Crystal; Case; Functional; Remark; Result
amorphous In-Ga-Zn oxide (In:Ga:Zn = 2:1:1); In atom (bonded to 6 O at 2.03 to 2.22 Å), defect-free, quenched sample 3; r²SCAN; "such values missed their lab check, which had only other elements; a learned potential made the glass"; "QCC C_Q for In-115 -118 MHz; EFG asymmetry parameter η 0.65"
amorphous In-Zn oxide (In:Zn = 2:1); In atom (bonded to 6 O at 2.10 to 2.30 Å), defect-free, quenched sample 1; LAK on r2SCAN geometries; "such values missed their lab check, which had only other elements; a learned potential made the glass"; QCC C_Q for In-115 -180 MHz
amorphous indium gallium oxide with an atomic In:Ga ratio of 3:1; "In atom (with a share of the trapped electrons; neighbours O at 2.10, 2.24, 2.28, 2.31 and 2.35 Å; nearest metal Ga at 2.83 Å; 1.9 Å from the defect) at an O vacancy (charge 0; the missing O was bonded to 2 In and 2 Ga; nearest metals Ga at 1.8 Å, In at 1.9 Å, Ga at 2.2 Å, In at 2.7 Å and Ga at 3.3 Å)"; HSE06 on r2SCAN geometries; "such values missed their lab check, which had only other elements; a learned potential made the glass; it may ionize in a larger cell"; "QCC C_Q for In-115 176 MHz; EFG asymmetry parameter η 0.53"
amorphous In-Ga-Zn-O (In:Ga:Zn = 5:1:3); "In atom (bonded to 5 O; 3.90 Å from the defect) at interstitial H (charge -1; as a hydroxyl; nearest metals Zn at 2.6 Å, In at 2.6 Å, Zn at 3.0 Å, In at 3.0 Å and In at 3.2 Å)"; LAK on r2SCAN geometries; "such values missed their lab check, which had only other elements; a learned potential made the glass; it may ionize in a larger cell; metals trap two of the electrons, and in HSE06 such forms are almost never as stable as charge +1; includes a lasting rearrangement of the glass"; QCC C_Q for In-115 248 MHz
amorphous In-Ga-Zn-O (In:Ga:Zn = 10:1:1); In atom (bonded to 5 O at 2.08 to 2.32 Å), defect-free, quenched sample 1; r2SCAN with semicore states; "such values missed their lab check, which had only other elements; a learned potential made the glass"; QCC C_Q for In-115 -171 MHz
amorphous In-Ga-Zn oxide (In:Ga:Zn = 1:1:2); In atom (bonded to 5 O at 2.04 to 2.25 Å), defect-free, quenched sample 1; r²SCAN; "such values missed their lab check, which had only other elements; a learned potential made the glass; the sign means little, as η is near 1"; "QCC C_Q for In-115 -177 MHz; EFG asymmetry parameter η 0.96"
InGaZnO4 with an amorphous structure; "In atom (bonded to 5 O and 1 H; to 6 O without the defect; 2.23 Å from the defect) at an O vacancy holding one H (charge +1; as H on metal; the missing O was bonded to 1 In, 1 Ga and 1 Zn; nearest metals Ga at 2.0 Å, In at 2.3 Å, Zn at 2.5 Å, Ga at 2.8 Å and Ga at 3.2 Å)"; r²SCAN; "such values missed their lab check, which had only other elements; a learned potential made the glass"; "QCC C_Q for In-115 -228 MHz; EFG asymmetry parameter η 0.58"
amorphous indium gallium oxide with an atomic In:Ga ratio of 1:1; "In atom (bonded to 5 O and 1 H; to 5 O without the defect; 1.85 Å from the defect) at an O vacancy holding one H (charge +1; as H on metal; the missing O was bonded to 2 In and 1 Ga; nearest metals In at 1.8 Å, In at 2.0 Å, Ga at 2.8 Å, In at 3.6 Å and Ga at 3.7 Å)"; LAK on r2SCAN geometries; "such values missed their lab check, which had only other elements; a learned potential made the glass; includes a lasting rearrangement of the glass"; QCC C_Q for In-115 -236 MHz
amorphous In-Ga-Zn-O (In:Ga:Zn = 4:1:1); "In atom (bonded to 6 O; 3.76 Å from the defect) at an O vacancy holding one H (charge +1; as H on metal; the missing O was bonded to 3 In and 1 Zn; nearest metals Zn at 1.9 Å, In at 2.1 Å, In at 2.2 Å, In at 2.4 Å and In at 3.6 Å)"; LAK on r2SCAN geometries; "such values missed their lab check, which had only other elements; a learned potential made the glass"; QCC C_Q for In-115 -290 MHz
amorphous indium gallium oxide with an atomic In:Ga ratio of 1:2; "In atom (bonded to 6 O; 2.24 Å from the defect) at an O vacancy (charge +2; the missing O was bonded to 1 In and 2 Ga; nearest metals Ga at 1.7 Å, Ga at 1.9 Å, In at 2.2 Å, In at 3.2 Å and Ga at 3.5 Å)"; LAK on r2SCAN geometries; "such values missed their lab check, which had only other elements; a learned potential made the glass"; QCC C_Q for In-115 132 MHz
amorphous In-Zn oxide (In:Zn = 1:1); "In atom (bonded to 5 O; 3.73 Å from the defect) at interstitial H (charge +1; as a hydroxyl; nearest metals In at 2.5 Å, In at 2.6 Å, In at 2.9 Å, In at 3.2 Å and Zn at 3.2 Å)"; LAK on r2SCAN geometries; "such values missed their lab check, which had only other elements; a learned potential made the glass; includes a lasting rearrangement of the glass"; QCC C_Q for In-115 172 MHz
amorphous In-Ga-Zn-O (In:Ga:Zn = 4:2:3); "In atom (with a share of the trapped electrons; neighbours O at 2.17, 2.20, 2.26 and 2.28 Å; nearest metal In at 3.18 Å; 5.02 Å from the defect) at interstitial H (charge -1; as a hydroxyl; nearest metals Zn at 2.5 Å, In at 2.7 Å, In at 2.7 Å, In at 2.9 Å and Ga at 3.1 Å)"; LAK on r2SCAN geometries; "such values missed their lab check, which had only other elements; a learned potential made the glass; it may ionize in a larger cell; metals trap two of the electrons, and in HSE06 such forms are almost never as stable as charge +1"; "QCC C_Q for In-115 223 MHz; EFG asymmetry parameter η 0.34"
amorphous In-Ga-Zn-O (In:Ga:Zn = 2:2:1); In atom (bonded to 4 O at 2.00 to 2.10 Å), defect-free, quenched sample 4; r²SCAN; "such values missed their lab check, which had only other elements; a learned potential made the glass"; "QCC C_Q for In-115 -331 MHz; EFG asymmetry parameter η 0.44"
amorphous In-Ga-Zn-O (In:Ga:Zn = 2:1:2); In atom (bonded to 6 O at 2.17 to 2.38 Å), defect-free, quenched sample 1; HSE06 on r2SCAN geometries; "such values missed their lab check, which had only other elements; a learned potential made the glass"; QCC C_Q for In-115 189 MHz
amorphous In-Ga-Zn-O (In:Ga:Zn = 1:3:2); "In atom (bonded to 5 O; 3.80 Å from the defect) at interstitial H (charge -1; as H on metal; nearest metals Ga at 1.6 Å, Zn at 2.0 Å, Ga at 2.6 Å, Ga at 2.9 Å and Ga at 3.0 Å)"; r²SCAN; "such values missed their lab check, which had only other elements; a learned potential made the glass; usually not the lowest form at this charge"; "QCC C_Q for In-115 389 MHz; EFG asymmetry parameter η 0.58"
amorphous indium gallium oxide with an atomic In:Ga ratio of 2:1; "In atom (bonded to 6 O; 3.32 Å from the defect) at an O vacancy holding one H (charge +1; as H on metal; the missing O was bonded to 1 In and 2 Ga; nearest metals Ga at 2.1 Å, Ga at 2.5 Å, In at 3.1 Å, Ga at 3.2 Å and Ga at 3.6 Å)"; r²SCAN; "such values missed their lab check, which had only other elements; a learned potential made the glass"; "QCC C_Q for In-115 -227 MHz; EFG asymmetry parameter η 0.38"
amorphous indium zinc oxide with an atomic In:Zn ratio of 5:1; "In atom (bonded to 6 O; 2.73 Å from the defect) at interstitial H (charge -1; as a hydroxyl; nearest metals In at 2.6 Å, In at 2.7 Å, In at 2.8 Å, In at 2.9 Å and In at 2.9 Å)"; LAK on r2SCAN geometries; "such values missed their lab check, which had only other elements; a learned potential made the glass; it may ionize in a larger cell; metals trap two of the electrons, and in HSE06 such forms are almost never as stable as charge +1; includes a lasting rearrangement of the glass"; QCC C_Q for In-115 -338 MHz
amorphous In-Ga-Zn-O (In:Ga:Zn = 5:1:6); "In atom (with a share of the trapped electrons; neighbours O at 2.10, 2.10 and 2.13 Å; nearest metal In at 2.86 Å; 1.85 Å from the defect) at an O vacancy (charge 0; the missing O was bonded to 2 In and 2 Zn; nearest metals Zn at 1.7 Å, In at 1.8 Å, In at 2.0 Å, Zn at 2.4 Å and Zn at 3.1 Å)"; HSE06 on r2SCAN geometries; "such values missed their lab check, which had only other elements; a learned potential made the glass"; "QCC C_Q for In-115 -86 MHz; EFG asymmetry parameter η 0.61"
amorphous In-Ga-Zn-O (In:Ga:Zn = 1:4:1); "In atom (bonded to 5 O; to 6 O without the defect; 3.71 Å from the defect) at interstitial H (charge -1; as a hydroxyl; nearest metals Ga at 2.4 Å, Ga at 2.5 Å, Ga at 2.9 Å, In at 3.1 Å and Ga at 3.3 Å)"; LAK on r2SCAN geometries; "such values missed their lab check, which had only other elements; a learned potential made the glass; metals trap two of the electrons, and in HSE06 such forms are almost never as stable as charge +1"; QCC C_Q for In-115 248 MHz
amorphous In-Ga-Zn oxide (In:Ga:Zn = 2:3:1); "In atom (bonded to 5 O; 2.94 Å from the defect) at interstitial H (charge +1; as a hydroxyl; nearest metals Ga at 2.4 Å, In at 2.6 Å, In at 2.9 Å, Zn at 3.0 Å and Ga at 3.1 Å)"; r²SCAN; "such values missed their lab check, which had only other elements; a learned potential made the glass; includes a lasting rearrangement of the glass"; "QCC C_Q for In-115 235 MHz; EFG asymmetry parameter η 0.88"
amorphous indium zinc oxide with an atomic In:Zn ratio of 1:3; In atom (bonded to 6 O at 2.15 to 2.22 Å), defect-free, quenched sample 1; HSE06 on r2SCAN geometries; "such values missed their lab check, which had only other elements; a learned potential made the glass"; QCC C_Q for In-115 83 MHz
amorphous In-Ga-Zn-O (In:Ga:Zn = 3:1:2); In atom (bonded to 5 O at 2.06 to 2.22 Å), defect-free, quenched sample 6; r2SCAN with semicore states; "such values missed their lab check, which had only other elements; a learned potential made the glass"; QCC C_Q for In-115 -125 MHz
In2O3 with an amorphous structure; In atom (bonded to 6 O at 2.10 to 2.35 Å), defect-free, quenched sample 2; r²SCAN; "such values missed their lab check, which had only other elements; a learned potential made the glass"; "QCC C_Q for In-115 -238 MHz; EFG asymmetry parameter η 0.29"
amorphous In-Ga-Zn-O (In:Ga:Zn = 1:1:4); "In atom (bonded to 5 O; 3.75 Å from the defect) at an O vacancy holding one H (charge -1; as H on metal; the missing O was bonded to 4 Zn; nearest metals Zn at 1.5 Å, Zn at 1.7 Å, In at 2.1 Å, Zn at 2.7 Å and Zn at 3.3 Å)"; r²SCAN; "such values missed their lab check, which had only other elements; a learned potential made the glass; it may ionize in a larger cell; metals trap two of the electrons, and in HSE06 such forms are almost never as stable as charge +1"; "QCC C_Q for In-115 200 MHz; EFG asymmetry parameter η 0.27"